DFT results

Compound, System, Theory, Remark, BE(Cu 2p3/2) relative to the Fermi edge with single-line experimental calibration [eV], Binding energy offset of the copper 2p3/2 photoemission peak from the substrate's own peak [eV]
clean (111) surface of copper, "surface Cu atom (bonded to H and 9 Cu, and to Si of the adsorbate; 0.1 Å above the adsorbate-free surface's top heavy atom) beside the adsorbed product of the step SiH2Cl2 → SiH2Cl* + Cl*, surface coverage 1.14 nm⁻²", RPBE ΔSCF on r2SCAN+rVV10 geometries, "its lab check passed, but had no case like this; the product may have lower forms", 933.06, 0.25